Computed values

* PbBi2S4 (R-3m, #166): HSE06 hybrid DFT computed Eg^dir 1.367 eV, orientationally averaged effective hole mass (harmonic average) 0.643 m0
* NiCu3 (P-6m2), (11-20) surface, 5.0 Å film: DFT (PBEsol) computed band gap 0.00 eV [measured: bulk Cu0.75Ni0.25 (alloy, Fm-3m): band gap = 0 eV (metallic, no gap)]
* discandium trisulfide (Fddd, #70), (001) surface, film thickness 21.8 Å: DFT-LDA valence band maximum below the vacuum level 5.62 eV
* Mn3Rh (Pm-3m, #221), (111) surface, film thickness 4.1 Å: r2SCAN meta-GGA (remark: doubtful: it includes the strain energy of another functional's geometry) specific surface energy 2.41 J m-2
* L12 UTl3, Y_U defect, substitution level 1/8: DFT (PBEsol) density of electronic states g(E) within roughly 0.4 eV on either side of the Fermi level 1.552 states/eV per atom, spin polarisation of the electronic states near the Fermi level 5.84 %, total spin moment ms of the cell 3.234 Bohr magnetons, largest single-site spin moment (m_max) 2.583 Bohr magnetons
* Co4Cu (I4/m, #87), (100) surface, film thickness 8.2 Å: HSE06 hybrid DFT (remark: doubtful: the cells may be in different spin or electronic states, so their differences needn't come from the stated change) density of electronic states g(E) within roughly 0.2 eV on either side of the Fermi level 0.258 states/eV per atom, spin polarisation of the electronic states near the Fermi level 12.86 %, largest single-site spin moment (m_max) 2.345 Bohr magnetons
* AsSeCl (P3m1, #156), atomically thin sheet, 1L: rev-vdW-DF2 (remark: doubtful) EA 4.36 eV
* Co5Sb4 (I4/m, #87): DFT (PBEsol) volume 16.5 Å³ per atom